Q: What does one-shot HSE06 on r2SCAN+rVV10 orbitals and geometries give for an unsupported ultrathin film of rutile-phase TiO2 (P42/mnm) consisting of 6 cation planes parallel to (101) (2×1 slab, coverage of 1 H2O per 50 Å² on each face) (remark: not checked against measurements; these methods wrongly put other TiO2 phases below rutile)?
A: The energy relative to bulk rutile (P42/mnm) and isolated H2O at 0 K is 178.7 meV per cation.